1. a-Ta$_{2}$O$_{5}$ slab with 4.7 surface OH per nm², reaction O-H* + Hf(OtBu)4 → O-Hf(OtBu)3* + tBuOH (Hf(OtBu)4 = tetrakis(tert-butoxo)hafnium), 1.27 nm² cell: r²SCAN+rVV10 (remark: not checked against measurements; one patch of a glass that a learned potential made; the slab has a lower form) reaction energy with the products still adsorbed, referenced to the separated reactants -2.33 eV, energy of the separated products relative to the separated reactants -1.32 eV, by-product desorption energy 1.01 eV
2. reaction Me-amd* → CH3NC(CH3)NCH2* + H* on Ru(10-11), Me-amd: N,N'-dimethylacetamidinate: RPBE//rev-vdW-DF2 (remark: not checked against measurements) energy of reaction with all species adsorbed separately -0.38 eV
3. a-Si$_{3}$N$_{4}$ with 4.3 NH$_{2}$/nm² and 4.3 NH/nm², reaction [C6H5S]* + Mo(CO)6 → [C6H5S]Mo(CO)5* + CO at a full inhibitor layer of benzenethiol (bound by PhSH + NH2* → C6H5S* + NH3; 3.4 per nm²), 1.16 nm² cell: optB88-vdW//r²SCAN+rVV10 (remark: not checked against measurements; its edge-sharing tetrahedra may be unusually reactive; one patch of a glass that a learned potential made; the separated products may be too high; the slab has a lower form) energy of the separated products relative to the separated reactants 1.60 eV
4. Ir(CH$_{2}$CHCH$_{2}$)(CO)* → Ir(CO)* + CH$_{2}$CHCH$_{2}$* on Ir(111): RPBE//rev-vdW-DF2 (remark: this method puts whole depositions too far uphill) energy of reaction with all species adsorbed separately 0.48 eV
5. bare Mo(110), reaction MoCl5 → MoCl4* + Cl* at a full inhibitor layer of methanethiol (bound by MeSH → CH3S* + ½ H2; 7.8 per nm²), less one molecule per cell,, 1.54 nm² cell: optB88-vdW//r²SCAN+rVV10 (remark: not checked against measurements; the inhibitors move aside, over an unknown barrier) reaction energy with the products still adsorbed, referenced to the separated reactants -1.31 eV
6. Rh(111) + 9.1 F nm⁻² (terrace), etch step *RhF2 + *F → RhF3(g) (the Rh is an adatom, and takes F from the terrace), 0.99 nm² cell: RPBE//r²SCAN+rVV10 (remark: not checked against measurements; its electronic state is in doubt; r2SCAN+rVV10's magnetism here may be an artefact) reaction energy to the adsorbed products, before desorption -0.04 eV, ΔE$_{r}$ to the lowest-energy adsorbed product found -0.61 eV
7. a-SiO$_{2}$ slab with 4.1 surface OH per nm², reaction O-H* + Ru(PhEt)(Et-chd) → O-Ru(PhEt)(Et-chd·H)* (Ru(PhEt)(Et-chd) = (1-ethyl-1,4-cyclohexadiene)(ethylbenzene)ruthenium), 1.45 nm² cell: optB88-vdW//r²SCAN+rVV10 (remark: not checked against measurements; one patch of a glass that a learned potential made; the slab has a lower form) reaction energy with the products still adsorbed, referenced to the separated reactants -1.77 eV
8. Ge(100)-(2×1), with one Cl on each dimer atom, etch step (*Ge)2GeCl2 → the surface without it + GeCl2(g) (GeCl2 leaving; once the site has reacted with 1 HCl), 1.28 nm² cell: rev-vdW-DF2//r²SCAN+rVV10 (remark: not checked against measurements; includes the strain of a crowded layer) reaction energy to the adsorbed products, before desorption 0.44 eV
9. dissociation of CH$_{3}$CH$_{2}$C* into CH$_{3}$CHC* and H* on Si-terminated hexagonal MoSi$_{2}$(10-11): optB88-vdW//rev-vdW-DF2 (remark: not checked against measurements) energy of reaction with all species adsorbed separately -0.21 eV
10. W(110) with 3.5 Br per nm² on its terrace, etch step *WBr + *Br → WBr2(g) (the W is an adatom, and takes Br from the terrace), 1.13 nm² cell: rev-vdW-DF2//r²SCAN+rVV10 (remark: not checked against measurements; its electronic state is in doubt; the open-shell product is less sure) ΔE$_{rxn}$ including desorption of the products 7.02 eV
11. hydroxylated anatase TiO$_{2}$(001) surface with a terminal OH density of 4.7 nm⁻², reaction O-H* + AlMe3 → O-AlMe2* + CH4 (first ligand exchange), 1.28 nm² cell: RPBE//r²SCAN+rVV10 (remark: not checked against measurements; other bonds change too) overall reaction energy, from separated reactants to separated products -1.81 eV, E$_{rxn}$ with the gaseous product still adsorbed, relative to the separated reactants -1.44 eV
12. reaction Me-amd* → CH3NC(CH2)NCH3* + H* on Si-terminated NiSi2(111), Me-amd: N,N'-dimethylacetamidinate: rev-vdW-DF2 (remark: not checked against measurements) energy of reaction with all species adsorbed separately 0.20 eV
13. cleavage of bromine from surface-bound SiBrCH3, with SiCH3 and Br both staying adsorbed, on NbSi2(10-12) terminated by silicon: r²SCAN+rVV10//rev-vdW-DF2 (remark: not checked against measurements) energy of reaction with all species adsorbed separately -0.97 eV
14. decomposition of adsorbed Al(acac)(CH$_{3}$CH(CH$_{2}$)CH$_{3}$)2 to adsorbed Al(acac)(CH$_{3}$CH(CH$_{2}$)CH$_{3}$) and adsorbed CH$_{3}$CH(CH$_{2}$)CH$_{3}$ on the Al/Sc-terminated (111) surface of Al$_{3}$Sc, acac: acetylacetonate: optB88-vdW//rev-vdW-DF2 (remark: this method puts whole depositions too far uphill) energy of reaction with all species adsorbed separately -0.26 eV
15. Ta(CH$_{3}$O)$_{3}$(NH$_{3}$)* decomposition to Ta(CH$_{3}$O)$_{2}$(NH$_{3}$)* and CH$_{3}$O* over the N-terminated (10-11) facet of epsilon-TaN: optB88-vdW//rev-vdW-DF2 (remark: this method puts whole depositions too far uphill) energy of reaction with all species adsorbed separately -0.51 eV
16. (2×1)-reconstructed Si(100) carrying one Cl on every dimer atom, etch step (*Si)SiCl3 → *SiCl + SiCl2(g) (SiCl2 leaving; once the site has reacted with 2 Cl2; Ge in place of one of the site's Si neighbours), 1.18 nm² cell: HSE06-D3(BJ)//r²SCAN+rVV10 (remark: not checked against measurements; includes the strain of a crowded layer) ΔE to separated products, best site found 0.93 eV, reaction energy to the adsorbed products, before desorption 0.67 eV
17. aminated monoclinic HfO2(001), with 3.8 bridging NH2 and 3.8 bridging OH per nm², reaction aniline → NHPh* + H* (by N-H scission), 1.06 nm² cell: optB88-vdW//r²SCAN+rVV10 (remark: not checked against measurements; the slab has a lower form) reaction energy with the products still adsorbed, referenced to the separated reactants -0.48 eV
18. reaction C2H6* → 2 CH3* on Mo/N-terminated β-Mo2N(001): r²SCAN+rVV10//rev-vdW-DF2 (remark: not checked against measurements) energy of reaction with all species adsorbed separately -0.08 eV
19. H-terminated Si$_{0.5}$Ge$_{0.5}$(100)-(2×1) surface with one H per dimer atom, etch step (*Ge)2(*SiH)GeH + H2O2(g) → (*Ge)(*SiH)GeH(OH) + *Ge(OH) (H2O2 breaking the Ge-Ge back bond), 1.22 nm² cell: HSE06-D3(BJ)//r²SCAN+rVV10 (remark: not checked against measurements; one random arrangement of the alloy; other bonds change too) reaction energy ΔE$_{r}$ from the isolated reactants to the product -2.58 eV
20. pristine C54-TiSi$_{2}$(001), reaction MoCl5 → MoCl4* + Cl* at a full inhibitor layer of aniline (bound by aniline → C6H6N* + H*; 4.5 per nm²), less one molecule per cell,, 1.57 nm² cell: rev-vdW-DF2//r²SCAN+rVV10 (remark: not checked against measurements; its electronic state is in doubt; the inhibitors move aside, over an unknown barrier; the slab has a lower form) reaction energy with the products still adsorbed, referenced to the separated reactants -2.23 eV
21. 4H-SiC (0001) surface with the remaining sites H-covered, reaction SiH4(g) → SiH3* + H* (dissociative adsorption) at two neighbouring top atoms (bare Si and bare Si), 0.98 nm² cell: ωB97M-V//r²SCAN+rVV10 (remark: not checked against measurements; its electronic state is in doubt) overall reaction energy, from the separated reactants to the product -3.46 eV
22. reaction SiClN(CH$_{3}$)$_{2}$(a) → SiN(CH$_{3}$)$_{2}$(a) + Cl(a) on δ-Ni$_{2}$Si(100), Ni termination, b < a < c axis convention: RPBE//rev-vdW-DF2 (remark: not checked against measurements) energy of reaction with all species adsorbed separately -0.03 eV